First-principles data

formula; symmetry; theory; remark; In3GaTe3Se–Al3GaTe3Se mixing energy (Immm endmembers as reference) [meV per atom]
GaInAl2Te3Se; Immm, No. 71; WC; doubtful: the cell and its end members may not have kept one structure; 17.13